Simulation summary

AgCo4Se8 (space group F-43m, no. 216) / PET-OMat-S (machine-learned potential) / lowest optical phonon frequency at Γ (imaginary shown as negative): 80.12 cm-1
WNbHfC3 (space group P3m1, no. 156) / PET-MAD-S 1.6 (machine-learned potential) / lowest optical phonon frequency at Γ (imaginary shown as negative): 92.94 cm-1
SnGe2Te6 (space group C2/c, no. 15) / PET-OMat-S (machine-learned potential) / lowest optical phonon frequency at Γ (imaginary shown as negative): 20.86 cm-1
In3AuZr4 (space group P4/mmm, no. 123) / GGA-PBEsol / lowest optical phonon frequency at Γ (imaginary shown as negative): 54.13 cm-1
NiPt3Ta (space group C2/c, no. 15) / GGA-PBEsol / lowest optical phonon frequency at Γ (imaginary shown as negative): 73.99 cm-1
Zn4AuHf (space group P6/mmm, no. 191) / PET-MAD-S 1.6 (machine-learned potential) / lowest optical phonon frequency at Γ (imaginary shown as negative): 72.18 cm-1
Fe2YGeP (space group I4mm, no. 107) / GGA-PBEsol / lowest optical phonon frequency at Γ (imaginary shown as negative): 167.5 cm-1
Hf6CN5 (space group C2/m, no. 12) / MACE-MPA-0 (machine-learned potential) / lowest optical phonon frequency at Γ (imaginary shown as negative): 88.76 cm-1
BiSnIn2Au (space group P3m1, no. 156) / SevenNet-l3i5 (machine-learned potential) / lowest optical phonon frequency at Γ (imaginary shown as negative): 19.25 cm-1
ZnNi2PdSc4 (space group R-3m, no. 166) / PET-OMat-S (machine-learned potential) / lowest optical phonon frequency at Γ (imaginary shown as negative): 72.34 cm-1
TiPd4Ni3Ge4 (space group P-42m) / MACE-MPA-0 (machine-learned potential) / lowest optical phonon frequency at Γ (imaginary shown as negative): 44.76 cm-1
MoW4Nb (space group C2/m, no. 12) / PET-OMAD-S (machine-learned potential) / lowest optical phonon frequency at Γ (imaginary shown as negative): 144.9 cm-1
InSbS (space group C2/m, no. 12) / PET-OMat-S+D3(BJ) (machine-learned potential) / lowest optical phonon frequency at Γ (imaginary shown as negative): 44.85 cm-1
Pd2LaGeSb (space group P4/nmm, no. 129) / GGA-PBEsol / lowest optical phonon frequency at Γ (imaginary shown as negative): 40.48 cm-1
In3Au3Sb (space group R-3, no. 148) / MACE-MPA-0 (machine-learned potential) / lowest optical phonon frequency at Γ (imaginary shown as negative): 25.42 cm-1
BaMo2F8 (space group Immm) / GGA-PBEsol (remark: not the ground state) / lowest optical phonon frequency at Γ (imaginary shown as negative): 67.26 cm-1
Bi3Pd4 (space group I4/mmm, no. 139) / GGA-PBEsol / lowest optical phonon frequency at Γ (imaginary shown as negative): 34.51 cm-1
BiIn2Ni2 (space group P3m1, no. 156) / MACE-MPA-0 (machine-learned potential) / lowest optical phonon frequency at Γ (imaginary shown as negative): 43.31 cm-1
Zn2SrCs2Se4 (space group C2/m, no. 12) / MACE-MPA-0+D3(BJ) (machine-learned potential) / lowest optical phonon frequency at Γ (imaginary shown as negative): 44.53 cm-1
Al6CuRu3 (space group Amm2, no. 38) / MACE-MPA-0 (machine-learned potential) / lowest optical phonon frequency at Γ (imaginary shown as negative): 74.76 cm-1
TiMoSi (space group P-62m) / PET-OMat-S (machine-learned potential) / lowest optical phonon frequency at Γ (imaginary shown as negative): 97.42 cm-1
Au3SbBi2 (space group Cmcm) / GGA-PBEsol / lowest optical phonon frequency at Γ (imaginary shown as negative): 44.72 cm-1
Au8Pd (space group I4/mmm, no. 139) / GGA-PBEsol / lowest optical phonon frequency at Γ (imaginary shown as negative): 72.86 cm-1
ZrAu2Ga (space group Fm-3m) / SevenNet-0 (machine-learned potential) / lowest optical phonon frequency at Γ (imaginary shown as negative): 61.35 cm-1